Calculations on *AlHCl2 → *AlHCl + *Cl over Ni(111) with harmonic transition-state theory on RPBE//rev-vdW-DF2 (remark: DFT didn't follow the whole path) yield a log10 of the forward rate constant in s⁻¹ (200 °C) of 11.8, a log10 of the forward rate constant in s⁻¹ (300 °C) of 11.9, a log10 of the forward rate constant in s⁻¹ (400 °C) of 12.0, a log10 of the backward rate constant in s⁻¹ (300 °C, per site at unit coverages) of 11.1 and a log10 of the reaction probability per collision from the gas (300 °C) of -0.1.

With harmonic transition-state theory on RPBE//rev-vdW-DF2, we obtain for Cl atom transfer from adsorbed SiCl4 to the Si-terminated Mo5Si3(110) surface, leaving SiCl3* (remark: the reactant is unbound in this method, so this means little) a log10 of the forward rate constant in s⁻¹ (200 °C) of 3.2, a log10 of the forward rate constant in s⁻¹ (300 °C) of 4.8 and a log10 of the forward rate constant in s⁻¹ (400 °C) of 5.9.

With harmonic transition-state theory on RPBE//rev-vdW-DF2, we obtain for *SiH3Br → *SiH2Br + *H over Mo(110) (remark: it probably has a faster way to split; no saddle was found on the path) a log10 of the forward rate constant in s⁻¹ (200 °C) of 13.0, a log10 of the forward rate constant in s⁻¹ (300 °C) of 13.1, a log10 of the forward rate constant in s⁻¹ (400 °C) of 13.1, a log10 of the backward rate constant in s⁻¹ (300 °C, per site at unit coverages) of 9.6 and a log10 of the reaction probability per collision from the gas (300 °C) of 0.0.

With harmonic transition-state theory on rev-vdW-DF2, we obtain for the reaction ScCp2Cl* + H* → ScCp2* + HCl* on Al/Sc-terminated Al3Sc(111) (remark: this method missed its lab check on barriers; probably too high; no saddle, and the path may rise further) a log10 of the forward rate constant in s⁻¹ (200 °C, per site at unit coverages) of -7.0, a log10 of the forward rate constant in s⁻¹ (300 °C, per site at unit coverages) of -3.2, a log10 of the forward rate constant in s⁻¹ (400 °C, per site at unit coverages) of -0.5 and a log10 of the backward rate constant in s⁻¹ (300 °C, per site at unit coverages) of 10.9.

With harmonic transition-state theory on r2SCAN+rVV10//rev-vdW-DF2, we obtain for the reaction Co(cyclo[CCHCHCHCH])* → Co* + cyclo[CCHCHCHCH]* on Co/Si-terminated CoSi(100) precovered with 15.4 Si per nm² (1.17 nm² cell) (remark: the same calculation in rev-vdW-DF2 missed its lab check on clean surfaces' barriers; the surface itself rearranges; the barrier may be too high, as the path starts above the reactants' lowest state; the saddle has no imaginary mode on a rigid slab; the slab's lower magnetic state isn't used) a log10 of the forward rate constant in s⁻¹ (200 °C) of -7.7, a log10 of the forward rate constant in s⁻¹ (300 °C) of -4.1 and a log10 of the forward rate constant in s⁻¹ (400 °C) of -1.6.

Calculations on the reaction Cu(hfac)(cod)* + O* → Cu(CF3C(O)CC(CF3)O)(cod)* + OH* on Cu(111) (cod: 1,5-cyclooctadiene, hfac: hexafluoroacetylacetonate) with harmonic transition-state theory on optB88-vdW//rev-vdW-DF2 (remark: the same calculation in rev-vdW-DF2 missed its lab check on barriers; the barrier may be too low, as DFT didn't follow the whole path) yield a log10 of the forward rate constant in s⁻¹ (200 °C, per site at unit coverages) of 8.5, a log10 of the forward rate constant in s⁻¹ (300 °C, per site at unit coverages) of 9.3, a log10 of the forward rate constant in s⁻¹ (400 °C, per site at unit coverages) of 9.8 and a log10 of the backward rate constant in s⁻¹ (300 °C, per site at unit coverages) of 7.4.

Calculations on the reaction CH3C(CH2)C(CH2)CH2* + O* → CH3C(CH)C(CH2)CH2* + OH* on Ru(10-15) with harmonic transition-state theory on rev-vdW-DF2 (remark: this method missed its lab check on barriers) yield a log10 of the forward rate constant in s⁻¹ (200 °C, per site at unit coverages) of -4.4, a log10 of the forward rate constant in s⁻¹ (300 °C, per site at unit coverages) of -1.3, a log10 of the forward rate constant in s⁻¹ (400 °C, per site at unit coverages) of 0.8 and a log10 of the backward rate constant in s⁻¹ (300 °C, per site at unit coverages) of 0.2.

Calculations on the reaction Al(CH3)(Cp)* → Al(CH3)* + (Cp)* on Al-terminated Al3Ta(110) with harmonic transition-state theory on r2SCAN+rVV10//rev-vdW-DF2 (remark: the same calculation in rev-vdW-DF2 missed its lab check on barriers; the saddle has no imaginary mode on a rigid slab) yield a log10 of the forward rate constant in s⁻¹ (200 °C) of 9.2, a log10 of the forward rate constant in s⁻¹ (300 °C) of 9.8, a log10 of the forward rate constant in s⁻¹ (400 °C) of 10.2 and a log10 of the backward rate constant in s⁻¹ (300 °C, per site at unit coverages) of 10.2.

With harmonic transition-state theory on rev-vdW-DF2, we obtain for the surface step RuH2(PF3)4* + H* ⟶ RuH(PF3)4* + H2* on RuAl(100) terminated by Al (remark: this method missed its lab check on barriers) a log10 of the forward rate constant in s⁻¹ (200 °C, per site at unit coverages) of 12.1, a log10 of the forward rate constant in s⁻¹ (300 °C, per site at unit coverages) of 12.1, a log10 of the forward rate constant in s⁻¹ (400 °C, per site at unit coverages) of 12.2 and a log10 of the backward rate constant in s⁻¹ (300 °C, per site at unit coverages) of 2.2.

With harmonic transition-state theory on RPBE//rev-vdW-DF2, we obtain for BO* → B* + O* on Si-terminated TaSi2(10-12) a log10 of the forward rate constant in s⁻¹ (200 °C) of 5.6, a log10 of the forward rate constant in s⁻¹ (300 °C) of 6.8 and a log10 of the forward rate constant in s⁻¹ (400 °C) of 7.7.

Calculations on N(CH3)2(ads) → CH3NCH2(ads) + H(ads) on ε-TaN(10-11) (N termination) with harmonic transition-state theory on optB88-vdW//rev-vdW-DF2 (remark: the same calculation in rev-vdW-DF2 missed its lab check on barriers) yield a log10 of the forward rate constant in s⁻¹ (200 °C) of 3.4, a log10 of the forward rate constant in s⁻¹ (300 °C) of 5.0, a log10 of the forward rate constant in s⁻¹ (400 °C) of 6.1 and a log10 of the backward rate constant in s⁻¹ (300 °C, per site at unit coverages) of -4.6.

With harmonic transition-state theory on RPBE//rev-vdW-DF2, we obtain for the surface dissociation step TiH(NH2)* + * → Ti(NH2)* + H* on N/Ti-terminated TiN(100) a log10 of the forward rate constant in s⁻¹ (200 °C) of -4.7, a log10 of the forward rate constant in s⁻¹ (300 °C) of -1.6, a log10 of the forward rate constant in s⁻¹ (400 °C) of 0.7 and a log10 of the backward rate constant in s⁻¹ (300 °C, per site at unit coverages) of 9.5.

With harmonic transition-state theory on rev-vdW-DF2, we obtain for C2H5* dissociation to CH3* and CH2* on the Si termination of ZrSi2(021) (c < a < b setting) (remark: this method missed its lab check on barriers) a log10 of the forward rate constant in s⁻¹ (200 °C) of -10.1, a log10 of the forward rate constant in s⁻¹ (300 °C) of -6.0, a log10 of the forward rate constant in s⁻¹ (400 °C) of -3.1 and a log10 of the backward rate constant in s⁻¹ (300 °C, per site at unit coverages) of -8.1.

Calculations on the reaction RhCp(CO)2* → Rh(cyclo[CCHCHCHCH])(CO)2* + H* on Al/Rh-terminated RhAl(110) with harmonic transition-state theory on r2SCAN+rVV10//rev-vdW-DF2 (remark: the same calculation in rev-vdW-DF2 missed its lab check on barriers) yield a log10 of the forward rate constant in s⁻¹ (200 °C) of 6.5, a log10 of the forward rate constant in s⁻¹ (300 °C) of 7.6, a log10 of the forward rate constant in s⁻¹ (400 °C) of 8.4, a log10 of the backward rate constant in s⁻¹ (300 °C, per site at unit coverages) of 4.3 and a log10 of the reaction probability per collision from the gas (300 °C) of 0.0.

Calculations on the reaction star-C4* → CCC* + C* on Si-terminated C54-TiSi2(111) (star-C4: three bare carbon atoms around a fourth) with harmonic transition-state theory on optB88-vdW//rev-vdW-DF2 (remark: the same calculation in rev-vdW-DF2 missed its lab check on barriers; the surface itself rearranges) yield a log10 of the forward rate constant in s⁻¹ (200 °C) of 5.3, a log10 of the forward rate constant in s⁻¹ (300 °C) of 6.8, a log10 of the forward rate constant in s⁻¹ (400 °C) of 7.8 and a log10 of the backward rate constant in s⁻¹ (300 °C, per site at unit coverages) of 4.1.

Calculations on the reaction C2H5* → CH3CH* + H* on W(110) with harmonic transition-state theory on optB88-vdW//rev-vdW-DF2 (remark: the same calculation in rev-vdW-DF2 missed its lab check on barriers) yield a log10 of the forward rate constant in s⁻¹ (200 °C) of 9.2, a log10 of the forward rate constant in s⁻¹ (300 °C) of 9.9, a log10 of the forward rate constant in s⁻¹ (400 °C) of 10.4 and a log10 of the backward rate constant in s⁻¹ (300 °C, per site at unit coverages) of 5.1.

Calculations on the reaction AlHF2* → AlHF* + F* on Al/Ni-terminated NiAl(110) with harmonic transition-state theory on r2SCAN+rVV10//rev-vdW-DF2 (remark: the same calculation in rev-vdW-DF2 missed its lab check on barriers) yield a log10 of the forward rate constant in s⁻¹ (200 °C) of 2.3, a log10 of the forward rate constant in s⁻¹ (300 °C) of 4.3, a log10 of the forward rate constant in s⁻¹ (400 °C) of 5.6, a log10 of the backward rate constant in s⁻¹ (300 °C, per site at unit coverages) of 11.8 and a log10 of the reaction probability per collision from the gas (300 °C) of 0.0.

With harmonic transition-state theory on RPBE//rev-vdW-DF2, we obtain for cleavage of SiH2SiH2* into 2 SiH2* on Si-terminated WSi2(112) in its tetragonal phase a log10 of the forward rate constant in s⁻¹ (200 °C) of 2.1, a log10 of the forward rate constant in s⁻¹ (300 °C) of 4.0, a log10 of the forward rate constant in s⁻¹ (400 °C) of 5.3 and a log10 of the backward rate constant in s⁻¹ (300 °C, per site at unit coverages) of 5.1.

Calculations on H atom transfer from adsorbed CH3C(CH)OH to the Si-terminated NiSi2(111) surface, leaving CH3C(CH)O* with harmonic transition-state theory on r2SCAN+rVV10//rev-vdW-DF2 (remark: the same calculation in rev-vdW-DF2 missed its lab check on barriers) yield a log10 of the forward rate constant in s⁻¹ (200 °C) of 5.0, a log10 of the forward rate constant in s⁻¹ (300 °C) of 6.2, a log10 of the forward rate constant in s⁻¹ (400 °C) of 7.1 and a log10 of the backward rate constant in s⁻¹ (300 °C, per site at unit coverages) of -0.9.

Calculations on the reaction Al(C2H5)2* + IrF6* → Al(C2H5)2F* + IrF5* on the Al/Ir-terminated IrAl(110) surface with harmonic transition-state theory on RPBE//rev-vdW-DF2 (remark: the surface itself rearranges) yield a log10 of the forward rate constant in s⁻¹ (200 °C, per site at unit coverages) of 13.0, a log10 of the forward rate constant in s⁻¹ (300 °C, per site at unit coverages) of 13.1 and a log10 of the forward rate constant in s⁻¹ (400 °C, per site at unit coverages) of 13.1.

With harmonic transition-state theory on optB88-vdW//rev-vdW-DF2, we obtain for splitting of chemisorbed CH3CH(CH3)NCHCH3 into adsorbed CH3CH(CH3)NCCH3 and a hydrogen adatom on Al-terminated θ-CuAl2(001) (remark: the same calculation in rev-vdW-DF2 missed its lab check on barriers) a log10 of the forward rate constant in s⁻¹ (200 °C) of 3.4, a log10 of the forward rate constant in s⁻¹ (300 °C) of 5.2, a log10 of the forward rate constant in s⁻¹ (400 °C) of 6.5, a log10 of the backward rate constant in s⁻¹ (300 °C, per site at unit coverages) of 9.5 and a log10 of the reaction probability per collision from the gas (300 °C) of 0.0.

With harmonic transition-state theory on r2SCAN+rVV10//rev-vdW-DF2, we obtain for the surface dissociation step CH2NCH* + * → CHNCH* + H* on Al/Co-terminated CoAl(110) (remark: the same calculation in rev-vdW-DF2 missed its lab check on barriers; the slab's lower magnetic state isn't used) a log10 of the forward rate constant in s⁻¹ (200 °C) of 5.9, a log10 of the forward rate constant in s⁻¹ (300 °C) of 7.4, a log10 of the forward rate constant in s⁻¹ (400 °C) of 8.4 and a log10 of the backward rate constant in s⁻¹ (300 °C, per site at unit coverages) of 6.4.

Calculations on AlBrI2* ⟶ AlI2* + Br* at the Al-terminated (110) facet of γ-phase TiAl with harmonic transition-state theory on r2SCAN+rVV10//rev-vdW-DF2 (remark: the same calculation in rev-vdW-DF2 missed its lab check on barriers; the slab's lower magnetic state isn't used) yield a log10 of the forward rate constant in s⁻¹ (200 °C) of 11.5, a log10 of the forward rate constant in s⁻¹ (300 °C) of 11.7, a log10 of the forward rate constant in s⁻¹ (400 °C) of 11.8, a log10 of the backward rate constant in s⁻¹ (300 °C, per site at unit coverages) of 11.7 and a log10 of the reaction probability per collision from the gas (300 °C) of 0.0.

With harmonic transition-state theory on optB88-vdW//rev-vdW-DF2, we obtain for IrCl(CO)3* dissociation to Ir(CO)3* + Cl* on Si-terminated IrSi(011) (cell axes ordered b < a < c) (remark: the same calculation in rev-vdW-DF2 missed its lab check on barriers; it probably has a faster way to split) a log10 of the forward rate constant in s⁻¹ (200 °C) of 6.7, a log10 of the forward rate constant in s⁻¹ (300 °C) of 7.5, a log10 of the forward rate constant in s⁻¹ (400 °C) of 8.0, a log10 of the backward rate constant in s⁻¹ (300 °C, per site at unit coverages) of 2.3 and a log10 of the reaction probability per collision from the gas (300 °C) of 0.0.